AgIn₅, (110)-oriented slab, about 9 Å thick, with cadmium in place of the outermost indium by PBEsol (remark: doubtful) -> DOS near E_F (about ±0.2 eV) 0.386 states/eV per atom
Sc₄RhInGa₂(112̄0) in R3̄m, d_slab = 4.7 Å by PBEsol -> DOS near E_F (about ±0.2 eV) 1.007 states/eV per atom
ZrGa₂Al₃(001) in C2/c, d_slab = 3.9 Å by LDA -> DOS near E_F (about ±0.2 eV) 0.430 states/eV per atom
Sr3Cu2Ga7 in C2/m, (100) surface, 9.1 Å film by BEEF-vdW -> DOS near E_F (about ±0.2 eV) 0.463 states/eV per atom